amorphous InGaZnO4 (cooled at 3 K/ps), Ga atom (bonded to 5 O at 1.88 to 2.05 Å), defect-free, quenched sample 8 / LAK on r²SCAN geometries (remark: such values missed their lab check; a learned potential made the glass) / ⁷¹Ga quadrupole coupling constant (C_Q): 25.8 MHz